DFT results

Formula	System	Functional	Remark	dTS(Ru-O), breaking bond [angstrom]	Rigid-slab imaginary frequency at the first-order saddle point, given as a positive number [1/cm]	q_Bader(ads) at the TS [e]	ZPE(TS) − ZPE(reactant state) [eV]
reaction Ru(acac)2(CO)2* → Ru(acac)(CO)2* + acac* on Al-terminated RuAl(100) precovered with 14.9 Al per nm²	1.61 nm² cell, acac: acetylacetonate	rev-vdW-DF2	the layer is metastable; DFT didn't follow the whole path	2.12	67	-2.00	-0.01
RuO4(ads) → RuO3(ads) + O(ads) on Ru(10-15) at a H precoverage of 14.8 nm⁻²	surface cell area 1.35 nm²	rev-vdW-DF2	the layer has a lower arrangement that the search missed; further bonds break past the saddle	2.88	30	-2.30	0.00